Simulation summary

DFT-PBEsol predicts that the (100) La₂YNi₂B₂N₃ surface [I4/mmm, no. 139] (3.6 Å thin film) has an E_surf of 1.6 J/m².
DFT-r2SCAN gives V₅W₃Sn [Imm2, no. 44] a V/N of 15 A^3/atom.
DFT-HSE06 gives the (100) LaAg₅Zn₇ surface [C2, no. 5] (13.7 Å thin film) (remark: doubtful: it includes the strain energy of another functional's geometry) an E_surf of 1.0 J/m².
DFT-PBEsol gives the (11-20) surface of PbMn2O6 [P-31m] (4.9 Å film) (remark: not the ground state) an E_vac − E_VBM of 6.0 eV.
DFT-r2SCAN gives a (0001) film of MgAg3Zn3 (about 9 Å thick (on the ordered crystal's own axes), with Cu for the outermost Ag) a workfunction of 4.4 eV.
HSE06+D3(BJ) gives Ca substituting for Sn in 2H-SnS2 [P-3m1] (1 in 9) a calculated occupied-unoccupied gap of 0.000 eV.
r²SCAN+D3(BJ) predicts that Zr₂Pt₄S₆AsSe₅ [P3m1, no. 156] (mid pair) has a near-Fermi-level density of states (DOS, window half-width ≈ 0.4 eV) of 0.210 states/eV per atom.
DFT-PBEsol predicts that CsAgCdTe2 [I-4m2] has a calculated smallest direct gap of 0.978 eV.